DFT results

Q: What does DFT-r2SCAN give for Sm3Bi intermetallic (#221)?
A: The V/N is 30 Å³/atom.

Q: What does r2SCAN+U give for La3CuMn4O12 (R32)?
A: The crystallographic density D_x is 6.53 g/cm^3, the energy above the convex hull of competing phases is 48 meV/atom and the Fermi-level density of states is 0.25 per eV per atom.

Task: estimate the DFT-r2SCAN result for CaAl2Si2-type As2BaCd2.
Answer: V/N 28 Å³/atom

Q: What does r2SCAN+rVV10 give for AlIrS3 (R3c)?
A: The net magnetic moment μ is 0.0 Bohr magnetons per atom.

Q: What does r2SCAN+rVV10 give for Ta2CSe2 (P3m1)?
A: The net magnetic moment μ is 0.0 Bohr magnetons per atom.

Task: estimate the DFT-r2SCAN result for the strontium manganese antimonide SrMn2Sb2 (#109).
Answer: crystallographic density D_x 5.16 g/cm^3 and E_coh 3.33 eV/atom

Task: estimate the DFT-HSE06 result for the potassium thallium hydride KTlH4 (#88).
Answer: computed smallest valence-to-conduction band separation at the same k-point 4.36 eV

Q: What does r2SCAN+U give for the magnesium zirconium vanadium fluoride MgZr5V4F30 (#2)?
A: The formation energy per atom is -3.7 eV/atom.

Task: estimate the r2SCAN+U result for the nickel aluminum fluoride NiAlF6 (#2).
Answer: largest local moment 0.97 μ_B, saturation magnetic polarisation J_s 0.00 T and energetic preference for ferromagnetism over the lowest-lying alternative ordering -2 meV per magnetic atom

Task: estimate the DFT-HSE06 result for the sodium copper selenide NaCuSe2 (#119).
Answer: net magnetic moment μ 0.0 Bohr magnetons per atom

Q: What does DFT-PBE give for D019 Co3Mo?
A: The computed band-gap energy is 0.0 eV.

Q: What does r2SCAN+rVV10 give for BiFOPbS (#62)?
A: The formation energy per atom is -1.4 eV/atom.

Task: estimate the DFT-PBE result for As2Ni6Si (#189).
Answer: crystallographic density D_x 8.04 g/cm^3, E_coh 4.69 eV/atom and Fermi-level density of states 0.64 per eV per atom

Task: estimate the r2SCAN+U result for MnFe3O5 (Cmcm).
Answer: formation energy per atom -1.7 eV/atom

Q: What does DD-RSH-CAM with spin-orbit coupling give for Nowotny–Juza CdLiP?
A: The computed E_g^dir − E_g (DD-RSH-CAM) is 0.00 eV.

Q: What does DFT-r2SCAN give for CsNaH2 (Cmcm)?
A: The formation energy per atom is -0.3 eV/atom.